formula & space group & method & hole DOS effective mass [mₑ] & N$_V$ (300 K) [per cm³] & energy offset between the first and second valence bands [eV] \\
\hline
InRhF$_6$ & C2/m, monoclinic & r2SCAN+rVV10 & 14 & 1.3e+21 & 0.03 \\
ZnC$_4$N$_4$H$_2$S$_6$ & Pbcn, orthorhombic & r2SCAN+rVV10 & 12 & 1e+21 & 0.00 \\
Lu(OH)2Br & Pnma & r2SCAN+rVV10 & 3.8 & 1.8e+20 & 0.00 \\
Bi$_2$S$_2$ICl & Pmm2, orthorhombic & r2SCAN+rVV10 & 1.3 & 3.7e+19 & 0.45 \\